DFT results

r2SCAN run on B36CSc2Si9 (001) surface (Cm), terminated by B over SiB2 and, on the other side, terminated by 2 Sc over SiB finished: averaged surface energy E_surf = 2.56 J/m^2, average isotropic surface stress (positive = tensile) = 1.3 N/m
HSE06 run on fluorite CaF2, O dopant on a F site (OF) (remark: the host may rearrange around O_F(+2); the host may rearrange around O_F(+1)) finished: charge-state transition level (2+/+) referenced to the VBM = 0.86 eV, charge-state transition level (2+/+) under the CBM = 8.59 eV
HSE06 run on BaZr0.7Si0.3(PO4)2 (C2/m), random solid solution finished: calculated energy gap = 6.16 eV
r2SCAN+rVV10 with HSE06 band edges run on GeSb2Te4 (R3m), Sn on Sb's site, site 3a at 0 0 0.57, in the growth that favours it most finished: energy of formation for net charge 0 with the electron chemical potential at the VBM = -0.09 eV, energy of formation for net charge -1 with the electron chemical potential at the VBM = -0.09 eV
r2SCAN run on PuSn3 (111) surface (Pm-3m), terminated by PuSn3 over PuSn3 finished: surface energy γ = 0.63 J/m^2
r2SCAN with HSE06 band edges run on Mg2HgS3 (Fdd2), Mg on Hg's site finished: number of unpaired electrons in the +1 charge state = 1, number of unpaired electrons in the 0 charge state = 0.00
r2SCAN+rVV10 with HSE06 band edges run on alpha-GeTe (R3m), Si at an interstitial site (Si_i) (remark: further charges may be stable) finished: number of unpaired electrons in the +4 charge state = 0.00, number of unpaired electrons in the +1 charge state = 1, number of unpaired electrons in the 0 charge state = 2
r2SCAN+rVV10 run on C6H8CdI2N4 (201) surface (C2/c), terminated by H over H (out of NH), C, C, a half layer of I, C, N (out of NH), H and N finished: change in distance of the outermost H atoms from the slab midplane on relaxation = 0.03 Å